Within BEEF-vdW, Mg2GaSbN4 [Pmn2_1] is found to have a theoretical electronic band gap of 1.3 eV.
Sn3Si6C [Imm2] (under biaxial strain of +0.5% in the (001) plane) was studied in WC (remark: doubtful: the k-mesh, or the interpolation on it, may be too coarse), where its density of states within about 0.2 eV of the Fermi energy equals 0.130 states/eV per atom.
Within HSEsol, SnSi8C [R3m] (under uniaxial strain of -2.4% in the [11-20] direction, other dimensions fixed) is found to have a theoretical electronic band gap of 0.0 eV.
Ba2Sc2S5 [Ima2] was studied in HSE06, where its theoretical direct band gap equals 2.488 eV.